Calculated properties

Sr-Ni-Zn compound Sr₂Ni₅Zn₅ [Pmmm] by r2SCAN → strontium 4d density of states at the Fermi energy per eV per strontium atom 0.37, nickel 3d density of states at the Fermi energy per eV per nickel atom 0.47, zinc 3d density of states at the Fermi energy per eV per zinc atom 0.011